First-principles data

| Formula | Case | Functional | Remark | Result |
|---|---|---|---|---|
| fluorinated anatase TiO2(101), with 5.2 terminal F and 5.2 bridging F per nm² | etch step *TiF2 + *O + HF(g) + H2O(g) → *TiF2-F + *O-H + H2O(g), where F is shared with Ti (HF splitting its H-F bond over TiF2 and O, with H2O as the proton's relay), 1.16 nm² slab cell | RPBE//r²SCAN+rVV10 | not checked against measurements | joint adsorption energy of both molecules prior to reaction, with negative values for bound states 0.01 eV; overall reaction energy, separated reactants to separated products 1.29 eV |
| H-terminated Ge(111) (one H per surface Ge atom) | etch step (*Ge)SiH2Cl + HF(g) + H2O(g) → *GeH + H2O(g) + SiH2ClF(g) (HF breaking the last Si-Ge back bond, with H2O as the proton's relay), A_cell = 1.25 nm² | RPBE//r²SCAN+rVV10 | not checked against measurements | simultaneous adsorption energy of both reactant molecules (below zero when bound) -0.27 eV; overall reaction energy (isolated reactants to isolated products) -1.12 eV; final-state energy relative to the separated reactants (products still adsorbed) -0.91 eV; ΔE_des for removal of both gas-phase products -0.21 eV |
| AlN(10-10) surface with one OH on every surface Al atom and one H on every surface N atom | etch step *Al + *NH + HCl(g) + H2O(g) → *Al-Cl + *NH-H + H2O(g) (HCl splitting its H-Cl bond over Al and NH, with H2O as the proton's relay), A_cell = 0.93 nm² | HSE06-D3(BJ)//r²SCAN+rVV10 | not checked against measurements; the surface is metastable, as it has a lower form | simultaneous adsorption energy of both reactant molecules (below zero when bound) -1.00 eV; overall reaction energy (isolated reactants to isolated products) 1.55 eV; final-state energy relative to the separated reactants (products still adsorbed) 1.08 eV |
| a-Si2N2O slab carrying 1.7 NH2, 3.4 OH and 3.4 NH per nm² of surface | etch step (*NH)2(*O)SiF + HF(g) + H2O(g) → (*NH)(*O)SiF2 + *NH2 + H2O(g) (HF breaking the Si-N back bond, with H2O as the proton's relay), reactant geometry at the Si center: r(Si-F) = 1.59 Å, r(Si-O) = 1.64 Å, r(Si-N) = 1.69, 1.71 Å, the 1.71 Å bond dissociates, in-plane cell area 1.18 nm² | rev-vdW-DF2//r²SCAN+rVV10 | not checked against measurements; a proton is already shared or passed in the adsorbed state; one patch of a glass that a learned potential made; one site of one small amorphous model; the surface is metastable, as it has a lower form | simultaneous adsorption energy of both reactant molecules (below zero when bound) -1.58 eV |
| β-Si3N4(0001) with 6.0 Si-H and 6.0 NH per 100 Å² | etch step (*N)2(*NH)SiH + HF(g) + HF(g) → (*N)2(*NH)SiF + HF(g) + H2(g) (HF replacing H, with a second HF as the proton's relay), A_cell = 1.50 nm² | r²SCAN+rVV10 | not checked against measurements | simultaneous adsorption energy of both reactant molecules (below zero when bound) -1.05 eV; overall reaction energy (isolated reactants to isolated products) -1.62 eV; final-state energy relative to the separated reactants (products still adsorbed) -2.08 eV; ΔE_des for removal of both gas-phase products 0.45 eV |
| hydroxylated wurtzite ZnO(10-10), with 3.0 terminal OH, 3.0 bridging OH and 3.0 H2O per nm² | etch step *Zn + *OH + HF(g) + HF(g) → *Zn-F + HF(g) + H2O(g) (HF turning OH into H2O, with a second HF as the proton's relay), A_cell = 1.34 nm² | rev-vdW-DF2//r²SCAN+rVV10 | not checked against measurements | simultaneous adsorption energy of both reactant molecules (below zero when bound) -1.00 eV; overall reaction energy (isolated reactants to isolated products) -0.29 eV; final-state energy relative to the separated reactants (products still adsorbed) -1.53 eV; ΔE_des for removal of both gas-phase products 1.24 eV |
| α-cristobalite SiO2(101) with 4.9 ≡Si-OH per nm² (one OH per surface Si bearing it) | etch step (*O)2SiF2 + HF(g) + NH3(g) → (*O)SiF3 + *OH + NH3(g) (HF breaking the Si-O back bond, with NH3 as the proton's relay; once the site has reacted with 1 HF), 1.63 nm² slab cell | RPBE//r²SCAN+rVV10 | not checked against measurements; a proton is already shared or passed in the adsorbed state | joint adsorption energy of both molecules prior to reaction, with negative values for bound states -0.92 eV |
| fluorinated bixbyite Y2O3(111), with 9.3 F per nm² | etch step *YF2 + *O + HF(g) + H2O(g) → *YF2-F + *O-H + H2O(g) (HF splitting its H-F bond over YF2 and O, with H2O as the proton's relay), at a site with one Y that starts bonded to O at 2.20, O at 2.22, O at 2.28, O at 2.33, F at 2.29 and F at 2.38 Å, 1.94 nm² cell | RPBE//r²SCAN+rVV10 | not checked against measurements; the surface has many forms, and lower ones may exist | simultaneous adsorption energy of both reactant molecules (below zero when bound) -0.39 eV; overall reaction energy (isolated reactants to isolated products) -1.00 eV; final-state energy relative to the separated reactants (products still adsorbed) -1.36 eV; desorption energy of the gas-phase product 0.36 eV |
| H-terminated Si(111) (one H per surface Si atom) | etch step (*Si)3Si(OH) + H2O(g) + NH3(g) → (*Si)2Si(OH)2 + *SiH + NH3(g) (H2O breaking the Si-Si back bond, with NH3 as the proton's relay), A_cell = 1.15 nm² | RPBE//r²SCAN+rVV10 | not checked against measurements | simultaneous adsorption energy of both reactant molecules (below zero when bound) -0.48 eV; overall reaction energy (isolated reactants to isolated products) 0.46 eV; final-state energy relative to the separated reactants (products still adsorbed) 0.46 eV; desorption energy of the gas-phase product 0.00 eV |
| GaN(10-10), with one NH2 on each top Ga and one H on each top N | etch step *Ga + *NH2 + HCl(g) + H2O(g) → *Ga-Cl + H2O(g) + NH3(g) (HCl turning NH2 into NH3, with H2O as the proton's relay), 0.99 nm² cell | rev-vdW-DF2//r²SCAN+rVV10 | not checked against measurements | simultaneous adsorption energy of both reactant molecules (below zero when bound) -1.01 eV; overall reaction energy (isolated reactants to isolated products) -0.98 eV; overall reaction energy at the best site identified (reactants and products both separated) -1.09 eV; final-state energy relative to the separated reactants (products still adsorbed) -1.86 eV; ΔE_des for removal of both gas-phase products 0.87 eV |
| fluorinated monoclinic HfO2(-111), with 18.3 F per nm² | etch step *HfF4 + *O + HF(g) + HF(g) → *HfF4-F + *O-H + HF(g) (HF splitting its H-F bond over HfF4 and O, with a second HF as the proton's relay), at a site where one Hf atom starts bonded to O at 1.96, O at 1.98, O at 2.22, F at 2.01, F at 2.05, F at 2.14, F at 2.34 Å, 1.31 nm² cell | ωB97M-V//r²SCAN+rVV10 | not checked against measurements; the surface is metastable, as it has a lower form | joint adsorption energy of both molecules prior to reaction, with negative values for bound states -1.23 eV; overall reaction energy, separated reactants to separated products 0.58 eV |